{"formula": "Au(111) (clean surface)", "case": "ordered monolayer of the carboxylic acid C9H18O2 (R-COOH → RCOO* + ½ H2, R = octyl), surface density 4.58 molecules per nm², 1 in each cell", "xc": "rev-vdW-DF2", "remark": "not checked against measurements; without the herringbone reconstruction", "monolayer formation energy per molecule from the uncoated substrate and the vapor (negative values favorable) [eV]": -0.34, "grafting energy per unit area from the vapour onto the ungrafted surface (negative = favourable) [eV/nm²]": -1.5, "bare-surface work function Φ0 [eV]": 5.44}